DFT results

compound; space group; system; functional; remark; result
MnCrSc2CSi2; Cm, no. 8; Cm order with 33% unlike pairs; MACE-MPA-0 (machine-learned potential); -; "modulus of rigidity (Hill average) 67.92 GPa; E_VRH 172.6 GPa; maximum zone-centre phonon frequency ω_max of the modelled cell 680.2 cm-1; relative energy taking the Cm atomic ordering with 100% unlike-species pairs as zero 13.01 meV atom⁻¹; νH 0.271; isotropic aggregate VP 6.989 km/s"
Ag5Pt3; P4/mmm, no. 123; -; EAM (force field); -; "modulus of rigidity (Hill average) 39.77 GPa; E_VRH 108.1 GPa; energy difference ΔE with respect to the R-3m phase -191.8 meV atom⁻¹; νH 0.359; isotropic aggregate VP 3.536 km/s; vt (polycrystal) 1.658 km/s"
Mg3Cd3S4Se2; C2/m, no. 12; -; MACE-MPA-0+D3(BJ) (machine-learned potential); -; "modulus of rigidity (Hill average) 38.03 GPa; E_VRH 97.59 GPa; νH 0.283; isotropic aggregate VP 5.043 km/s; vt (polycrystal) 2.774 km/s; elastic-constant Debye temperature TD 342.0 K"
Ba2Pd3; R-3m; -; MACE-MPA-0 (machine-learned potential); -; "modulus of rigidity (Hill average) 11.89 GPa; E_VRH 32.26 GPa; second-order elastic constant C11 63.14 GPa; second-order elastic constant C12 40.69 GPa; second-order elastic constant C13 26.45 GPa; second-order elastic constant C33 40.33 GPa"
tetragonal Lu2Ge2O7; -; -; MACE-MPA-0 (machine-learned potential); -; "modulus of rigidity (Hill average) 64.23 GPa; E_VRH 167.9 GPa; second-order elastic constant C11 260.8 GPa; second-order elastic constant C12 85.81 GPa; second-order elastic constant C13 86.05 GPa; second-order elastic constant C33 264.8 GPa"
Cd4S3Te; Cmmm, no. 65; -; PET-MAD-S 1.6 (machine-learned potential); -; "modulus of rigidity (Hill average) 30.17 GPa; E_VRH 79.17 GPa; νH 0.312; isotropic aggregate VP 4.179 km/s; vt (polycrystal) 2.185 km/s; elastic-constant Debye temperature TD 259.2 K"
MgSrBaS2I2; Cmmm, no. 65; -; PET-OMat-S (machine-learned potential); -; "modulus of rigidity (Hill average) 14.82 GPa; E_VRH 38.38 GPa; maximum zone-centre phonon frequency ω_max of the modelled cell 351.6 cm-1; ΔE vs. I4mm order 0.196 meV atom⁻¹; νH 0.295; isotropic aggregate VP 3.448 km/s"
TlLiIrCl6; P312; -; MACE-MPA-0 (machine-learned potential); doubtful: it relaxed to a cell whose proportions differ from the given one's by over 8%; "modulus of rigidity (Hill average) 5.57 GPa; E_VRH 14.43 GPa; second-order elastic constant C11 23.19 GPa; second-order elastic constant C12 11.61 GPa; second-order elastic constant C13 6.90 GPa; second-order elastic constant C33 14.31 GPa"
HgZnBeSe3; Cm, no. 8; -; MACE-MPA-0 (machine-learned potential); -; "modulus of rigidity (Hill average) 26.16 GPa; E_VRH 68.30 GPa; νH 0.305; isotropic aggregate VP 3.921 km/s; vt (polycrystal) 2.075 km/s; elastic-constant Debye temperature TD 241.7 K"
GaPtCr; P3m1, no. 156; -; DFT (r2SCAN); doubtful: the cell is unstable against strain in DFT; "modulus of rigidity (Hill average) 33.41 GPa; E_VRH 93.30 GPa; second-order elastic constant C11 223.3 GPa; second-order elastic constant C12 161.8 GPa; second-order elastic constant C13 82.40 GPa; second-order elastic constant C33 253.3 GPa"
AlCu2BaS4; I-42m, no. 121; -; SevenNet-0 (machine-learned potential); -; "modulus of rigidity (Hill average) 17.24 GPa; E_VRH 46.61 GPa; second-order elastic constant C11 83.99 GPa; second-order elastic constant C12 59.78 GPa; second-order elastic constant C13 39.04 GPa; second-order elastic constant C33 54.37 GPa"
ZnIrLaCa; Amm2, no. 38; -; PET-OMat-S (machine-learned potential); -; "modulus of rigidity (Hill average) 23.74 GPa; E_VRH 62.51 GPa; νH 0.317; isotropic aggregate VP 3.483 km/s; vt (polycrystal) 1.804 km/s; elastic-constant Debye temperature TD 206.0 K"
AuAgCu8; P2/m, no. 10; -; EAM (force field); -; "modulus of rigidity (Hill average) 23.19 GPa; E_VRH 65.44 GPa; νH 0.411; isotropic aggregate VP 3.875 km/s; vt (polycrystal) 1.506 km/s; elastic-constant Debye temperature TD 215.1 K"
PdRuSc2; Fm-3m, no. 225; -; PET-MAD-S 1.6 (machine-learned potential); -; "modulus of rigidity (Hill average) 50.68 GPa; E_VRH 133.3 GPa; second-order elastic constant C11 178.6 GPa; second-order elastic constant C12 91.11 GPa; second-order elastic constant C44 55.92 GPa; νH 0.315"
Ca4Pd3Zn; Pmm2; -; SevenNet-0 (machine-learned potential); -; "modulus of rigidity (Hill average) 15.12 GPa; E_VRH 40.58 GPa; νH 0.342; isotropic aggregate VP 3.716 km/s; vt (polycrystal) 1.822 km/s; elastic-constant Debye temperature TD 208.8 K"
Pd5CoFe; R3m, no. 160; -; EAM (force field); -; "modulus of rigidity (Hill average) 57.14 GPa; E_VRH 155.9 GPa; second-order elastic constant C11 289.4 GPa; second-order elastic constant C12 154.4 GPa; second-order elastic constant C13 133.1 GPa; second-order elastic constant C33 297.6 GPa"